Calculated properties

crystal & symmetry & case & functional & result \\
\hline
ordered Ga0.4Al0.6P & Cm & +0.75% uniaxial deformation along [100] & rSCAN & energy relative to the unstrained structure 0.531 meV per atom; uniaxial tensile stress (negative in compression) 1.186 GPa \\
HfWO5 & Pm & ε_biax = +2% in the (001) plane & DFT-r2SCAN & energy relative to the unstrained structure 12.46 meV per atom; ⟨σ_∥⟩ (tension positive) 7.878 GPa \\